DFT results

1. La8AsSe4S3 in R-3m: rMS-RPBEl density of states within about 0.4 eV of the Fermi level 0.491 states/eV per atom